Computed values

[rev-vdW-DF2//r2SCAN+rVV10] Re(0001) with a terrace Br coverage of 1.0 nm⁻², etch step *ReBr + *Br → ReBr2(g) (the Re is an adatom, and takes Br from the terrace), 1.05 nm² slab cell (remark: not checked against measurements; the open-shell product is less sure): ΔE_rxn including desorption of the products = 6.52 eV, desorption energy (E_des) of the gas-phase product = 6.32 eV
[r2SCAN+rVV10//rev-vdW-DF2] CH3CHC(O)CHCHC* → CH2CHC(O)CHCHC* + H* on Rh(211) (remark: not checked against measurements; the slab's lower magnetic state isn't used): reaction energy with each species adsorbed separately = -0.47 eV
[optB88-vdW//r2SCAN+rVV10] amorphous SiO2 with 4.1 OH/nm², reaction O-H* + AlEt3 → O-AlEt2* + C2H6 (AlEt3 = triethylaluminium), in-plane cell area 1.45 nm² (remark: not checked against measurements; one patch of a glass that a learned potential made; the slab has a lower form): ΔE_r for forming the adsorbed products from the non-interacting reactants = -3.07 eV, reaction energy from the separated reactants to the separated products = -2.77 eV, product desorption energy = 0.30 eV
[rev-vdW-DF2] CH3OH* → CH3O* + H* on Co(0001) (remark: not checked against measurements): reaction energy with each species adsorbed separately = -0.81 eV
[rev-vdW-DF2//r2SCAN+rVV10] amorphous HfO2 with 6.7 OH per nm², reaction AsH3 → AsH2* + H* (with the H going to the surface's O), 1.19 nm² cell (remark: not checked against measurements; one patch of a glass that a learned potential made; other bonds change too): ΔE_r for forming the adsorbed products from the non-interacting reactants = 0.25 eV
[RPBE//rev-vdW-DF2] *Mo(CH2CHCH2)4 + *H → *Mo(CH2CHCH2)3 + *CH3CHCH2 on Mo(110) (remark: this method puts whole depositions too far uphill): reaction energy with each species adsorbed separately = -3.00 eV
[r2SCAN+rVV10] amorphous Si3N4 with 4.3 NH2 and 4.3 NH per nm², reaction [C4H7O2]* + Ru(tmm)(CO)3 → [C4H7O2]Ru(tmm)(CO)2* + CO (Ru(tmm)(CO)3 = tricarbonyl(trimethylenemethane)ruthenium) at a full inhibitor layer of butanoic acid (bound by nPrCOOH + NH2* → C4H7O2* + NH3; 4.3 per nm²), less one molecule per cell,, 1.16 nm² cell (remark: not checked against measurements; its edge-sharing tetrahedra may be unusually reactive; one patch of a glass that a learned potential made; the slab has a lower form): ΔE_r for forming the adsorbed products from the non-interacting reactants = 1.27 eV, reaction energy from the separated reactants to the separated products = 1.34 eV
[RPBE//rev-vdW-DF2] loss of one H from SiH3OC(CF3)(CHC(CF3)(O))* to form SiH2OC(CF3)(CHC(CF3)(O))* and H* on iridium (111) (remark: not checked against measurements; a pose with a barely broken bond is lower): reaction energy with each species adsorbed separately = -1.05 eV